Within GFN1-xTB (tight binding), Si5Ge2Sn3 (R3m) (at 3 GPa) is found to have an atomic volume of 24.4 Å³/atom.

Within PBE, CrVCN (P4/mmm) (on the lattice of CrTiCN) is found to have a computed E_g of 0.00 eV.